DFT results

When the (110) face of lead zirconium fluoride (PbZrF6) (space group Cmme, #67) (9.3-Å-thick slab) is calculated with r²SCAN+rVV10, the electron affinity (EA) is 3.00 eV.
When Sb substituting for Si (site 4 of 8) in GeSi2 (space group Pm) (1 in 16) is calculated with GGA-PBEsol (remark: doubtful), the substitutional energy is 0.83 eV.
When the (001) face of intermetallic V2Rh3 (space group Immm, #71) (6.9-Å-thick slab) is calculated with HSE06 hybrid DFT (remark: doubtful: it includes the strain energy of another functional's geometry), the specific surface energy is 2.26 J/m^2.
When the (010) face of magnesium cadmium mercury sulfide (Mg2Cd2HgS5) (space group Cm, #8) (6.1-Å-thick slab) is calculated with HISS (remark: doubtful: it includes the strain energy of another functional's geometry), the specific surface energy is 0.52 J/m^2.
We ran GGA-PBEsol on the (110) face of intermetallic Ag3Cu7 (space group Pmmm, #47) (8.1-Å-thick slab) (remark: doubtful: the cells may differ in a second way, such as a distortion that only some of them made, so their differences needn't come from the stated change) and found that its specific surface energy is 1.45 J/m^2.
When a neutral Fe vacancy in iron vanadium oxide (FeVO4) (space group Imma, #74) (24-site supercell) is calculated with r2SCAN meta-GGA, the total magnetic moment per cell is 2 μ_B and the largest single-site spin moment (m_max) is 3.891 μ_B.
We ran GGA-PBEsol on neutral Mn on the Fe site in strontium manganese iron oxide (Sr2MnFeO6) (space group P4/mmm, #123) (40-site supercell) and found that its density of states within about 0.4 eV of the Fermi energy is 0.384 states/eV per atom, its spin polarisation of the electronic states near the Fermi level is 49.08 %, its total magnetic moment per cell is 25.74 μ_B and its largest single-site spin moment (m_max) is 2.683 μ_B.
When intermetallic MoPdRh7 (space group Imm2, #44) is calculated with r2SCAN meta-GGA, the mean separation ⟨d⟩ between rhodium and its 12 closest neighbors is 2.706 Å.